Q: What does DFT-PBEsol give for Sc3Ti3N5(101) surface in C2/m, monoclinic?
A: The vacuum work function is 3.03 eV.